First-principles data

We ran DFT (r2SCAN) on Ta2Mn3Ir in R-3m and found that its magnetisation with spins free to turn is 0.00 T and its lead of the lowest order, collinear or not, over parallel spins is 76 meV per magnetic atom.